Simulation summary

According to rev-vdW-DF2, cyclo[CH2CH2CH2CH2CH2CH2CH2CH2] on the Al/Cu-terminated η2-CuAl(001) surface (b < c < a setting) (remark: this method missed its lab check on binding energies) has a ΔG_ads (harmonic approximation, 200 °C, 10 Pa) of 0.62 eV, a ΔG_ads (harmonic approximation, 300 °C, 10 Pa) of 0.87 eV and a ΔG_ads (harmonic approximation, 400 °C, 10 Pa) of 1.11 eV.

At the r²SCAN+rVV10//rev-vdW-DF2 level, Al(Me-amd)Cl2 on the Al-terminated NiAl(100) surface (Me-amd: N,N'-dimethylacetamidinate) (remark: the same calculation in rev-vdW-DF2 missed its lab check on binding energies) shows a ΔG_ads (harmonic approximation, 200 °C, 10 Pa) of -2.02 eV, a ΔG_ads (harmonic approximation, 300 °C, 10 Pa) of -1.67 eV and a ΔG_ads (harmonic approximation, 400 °C, 10 Pa) of -1.31 eV.

At the RPBE//rev-vdW-DF2 level, HN(CH3)2 surface species on a Ni2Al3(10-11) slab with aluminum termination (remark: the same calculation in rev-vdW-DF2 missed its lab check on binding energies) shows a ΔG_ads (harmonic approximation, 200 °C, 10 Pa) of 0.63 eV, a ΔG_ads (harmonic approximation, 300 °C, 10 Pa) of 0.88 eV and a ΔG_ads (harmonic approximation, 400 °C, 10 Pa) of 1.14 eV.